| Formula | Space group | Case | Theory | Mean distance from Te to its 4 nearest neighbours [Å] | Mean distance from S to its 4 nearest neighbours [Å] |
|---|---|---|---|---|---|
| Cd2TeSSe4 | C2/m | 1 + 1 superlattice | DFT (r2SCAN) | 2.803 | 2.572 |